When Ba4Te2PS7 (#1) (near configuration) is calculated with HSE, the d_min(P–P) is 2.243 Å.